Simulation summary

[PBEsol + SOC] tetragonal intermetallic LuAu4 (I4/m): ħω_p,a = 4.9 eV, ωp (E ∥ c) = 5.0 eV